Simulation summary

PBEsol gives monoclinic SrCuBiSe$_3$ (space group P2$_1$/m, No. 11) a bulk modulus of 46 GPa.
PBEsol predicts that cubic Ta$_3$PtN (space group Pm-3m, No. 221) (in the V$_3$PtN lattice) has a frequency of the lowest Γ-point optical mode (negative values denote imaginary frequencies) of 159.6 1/cm.
optB88-vdW predicts that ZrSi (space group Cmcm) (remark: doubtful: it includes the strain energy of another functional's geometry) has a heat of formation of -0.50 eV/atom. Experimentally, ZrSi (phase not stated) has a formation enthalpy of -35.4 kcal/mol (298 K).
SevenNet-0+D3(BJ) (machine-learned potential) predicts that monoclinic LaYTa$_2$O$_8$ (space group P2, No. 3) (biaxially strained by +1.2% in the (001) plane) has a ΔE vs. the undeformed cell of 2.356 meV per atom and a ⟨σ$_∥$⟩ (tension positive) of 2.366 GPa.